Formula & Symmetry & System & Functional & d(N–O) at the defect [Å] \\
\hline
ordered Hf0.5Zr0.5O2 & Pc, no. 7 & titanium-on-hafnium substitution next to a nitrogen-on-oxygen substitution, polar ortho. phase, Hf and Zr (001) planes stacked alternately, O site of coordination number 3, net charge +1, C1 defect symmetry & RPBE at r²SCAN's lattice & 1.514 \\
α-aluminum(III) oxide & R-3c, no. 167 & nitrogen-on-oxygen substitution next to a calcium-on-aluminum substitution, C1 geometry, q = 0 & RPBE at r²SCAN's lattice & 1.605 \\
baddeleyite (zirconium(IV) oxide) & - & nitrogen-on-oxygen substitution, defect charge +2, O site with CN = 3, C1 point symmetry & RPBE at r²SCAN's lattice & 1.392 \\